DFT results

Ta$_{3}$WSi$_{2}$Ge$_{2}$ [Pm] by r²SCAN → mean distance between the tantalum site and the 12 closest atoms 2.883 Å
Ga$_{6}$TaNb [C2/m] by GGA-PBEsol → mean distance between the tantalum site and the 12 closest atoms 2.813 Å